Computed values

clean wurtzite ZnO(10-10) surface, etch step *OH + *OH → *O + H2O(g) (H2O forming from OH and a neighbouring OH; once the site has reacted with 2 HBr), 1.34 nm² cell; transition-state theory on rev-vdW-DF2//r²SCAN+rVV10 (remark: not checked against measurements; the initial surface may have a lower form; the products lie above the transition state); decadic logarithm of the rate coefficient in s⁻¹ for passage over the barrier at 25 °C -16.4; decadic logarithm of the rate coefficient in s⁻¹ for passage over the barrier at 250 °C -3.5; decadic logarithm of the rate coefficient in s⁻¹ for passage over the barrier at 600 °C 3.3
a-InGaZnO (In:Ga:Zn = 5:1:6), O atom (bonded to 1 In and 2 Zn; 2.79 Å from the defect) at an O vacancy (charge +2; the missing O was bonded to 3 In and 1 Ga; nearest metals In at 2.4 Å, In at 2.5 Å, Ga at 2.6 Å, In at 2.8 Å and Zn at 3.4 Å); r²SCAN (remark: not checked against measurements; a learned potential made the glass; without the cell's charged background, about 0.2 eV higher per unit of positive charge; with the core hole its sign may differ); ΔE_B(O 1s, initial state) with respect to the pristine-film O average -0.39 eV; ΔE_B(O 1s, initial state) with respect to the same site in the defect-free cell 0.15 eV
SiO2 (amorphous, densified), reaction Si-O + HCl → Si-Cl + H-O of one molecule with one Si-O bond, at one 1.65 Å bond picked for a low product, with the attacked Si bonded to 4 O, and the leaving O to 2 Si at an angle of 123° to the bond; PBE0-D3(BJ) on r²SCAN+rVV10 geometries (remark: not checked against measurements; the glass is a bond-switching model); energy of the unreacted molecule adjacent to the bond vs. the isolated molecule and guest-free glass 0.56 eV
rutile GeO2 [P4_2/mnm], Os_Ge defect, charge 0, spin 1, about D2h symmetry, nucleus: O with 2 Ge at 1.88 Å and 1 Os at 1.95 Å, 1.95 Å from the atom with the most spin, mean of 2 alike; HSE06; smallest-magnitude principal value of the ¹⁷O hyperfine tensor 4.06 MHz; ¹⁷O HFC principal value A_ii (second largest in magnitude) 8.02 MHz; principal component of A(¹⁷O) with the largest absolute value -8.63 MHz; core spin-polarisation contribution to A_iso(¹⁷O) 4.40 MHz